Simulation summary

| Crystal | Symmetry | Functional | Log moment slope with log volume | Hydrostatic bulk modulus [GPa] |
|---|---|---|---|---|
| Hf<sub>4</sub>CoZn<sub>3</sub> | P4/mmm | DFT-r2SCAN | 1.32 | 129 |
| V<sub>12</sub>FeGe<sub>3</sub> | Pmmm | DFT-r2SCAN | 6.82 | 189 |
| Sr<sub>2</sub>PdScO<sub>6</sub> | P2<sub>1</sub>/c | DFT-r2SCAN | 0.14 | 157 |
| CoFeS4 | P2/m | DFT-r2SCAN | 1.67 | 134 |